We ran PET-OMat-S (machine-learned potential) on Fe4Co3Ni (space group P4/mmm, No. 123) (+3.38% shear deformation between [100] and [001]) and found that its energy relative to the unstrained cell is 4.530 meV/atom and its shear stress is 3.759 GPa.

We ran rigid-ion Morse (force field) on CoNiO2 (space group P2/m, No. 10) (ε_biax = +2.4% in the (100) plane, all other strains zero) (remark: doubtful) and found that its energy relative to the unstrained cell is 13.20 meV/atom and its mean in-plane stress, positive in tension is 8.863 GPa.

We ran Tersoff (force field) on ordered Ge0.25Si0.75 (space group P2/m, No. 10) (-1% [100] uniaxial strain) and found that its energy relative to the unstrained cell is 1.072 meV/atom and its uniaxial stress, positive in tension is -1.663 GPa.

We ran SevenNet-0 (machine-learned potential) on In3Cu5O4 (space group Cm, No. 8) (ε_biax = -3% in the (010) plane, all other strains zero) and found that its energy relative to the unstrained cell is 15.39 meV/atom and its mean in-plane stress, positive in tension is -5.429 GPa.

We ran GGA-PBE on a sheet of Ga3Se2S (+3% biaxial strain in its plane) (remark: doubtful) and found that its energy relative to the unstrained cell is 13.51 meV/atom.

We ran MEAM (force field) on MnCo (space group P-6m2, No. 187) (uniaxial strain ∥ [0001]: +3%, transverse dimensions constant) and found that its energy relative to the unstrained cell is 8.075 meV/atom and its uniaxial stress, positive in tension is 7.255 GPa.

When Ba3Ti2O7 (space group Fmm2) (+2% biaxial strain in the (001) plane) is calculated with PET-MAD-S 1.6 (machine-learned potential), the energy relative to the unstrained cell is 8.627 meV/atom and the mean in-plane stress, positive in tension is 4.551 GPa.

We ran GGA-PBE on vacancy-ordered double perovskite cesium tin(IV) chloride ((110) plane strained biaxially by -1%) and found that its energy relative to the unstrained cell is 0.349 meV/atom and its mean in-plane stress, positive in tension is -0.163 GPa.

When TiNiGeSi (space group Pm, No. 6) ((001) plane strained biaxially by +0.8%) is calculated with MACE-MPA-0 (machine-learned potential), the energy relative to the unstrained cell is 0.853 meV/atom and the mean in-plane stress, positive in tension is 1.183 GPa.

We ran GGA-PBEsol on ordered Mg0.5Zn0.5O (space group P4mm, No. 99) (-0.75% [001] uniaxial strain) and found that its energy relative to the unstrained cell is 0.363 meV/atom and its uniaxial stress, positive in tension is -1.566 GPa.

We ran PET-OMat-S+D3(BJ) (machine-learned potential) on O3-type NaRuO2 (uniaxial strain ∥ [0001]: -4.5%, transverse dimensions constant) and found that its energy relative to the unstrained cell is 12.83 meV/atom and its uniaxial stress, positive in tension is -8.579 GPa.

We ran PET-OMAD-S (machine-learned potential) on ordered CdAl1.5Ga0.5S4 (space group C2, No. 5) ((010) plane strained biaxially by +1.5%) and found that its energy relative to the unstrained cell is 1.427 meV/atom and its mean in-plane stress, positive in tension is 0.682 GPa.

When cuprite (copper(I) oxide) (ε_biax = +2.4% in the (111) plane, all other strains zero) is calculated with revPBE+D3, the energy relative to the unstrained cell is 8.478 meV/atom and the mean in-plane stress, positive in tension is 3.953 GPa.

When α-magnesium metal ((11-20) plane strained biaxially by -1.6%) is calculated with PET-OMAD-S (machine-learned potential), the energy relative to the unstrained cell is 2.523 meV/atom and the mean in-plane stress, positive in tension is -1.179 GPa.

When ordered In0.2Ga0.8As (space group R3m, No. 160) (+1.6% [1-100] uniaxial strain) is calculated with GGA-PBE, the energy relative to the unstrained cell is 1.688 meV/atom and the uniaxial stress, positive in tension is 1.442 GPa.

When half-Heusler YNiBi (space group F-43m, No. 216) (ε_biax = +3% in the (001) plane, all other strains zero) is calculated with revPBE, the energy relative to the unstrained cell is 23.89 meV/atom and the mean in-plane stress, positive in tension is 5.155 GPa.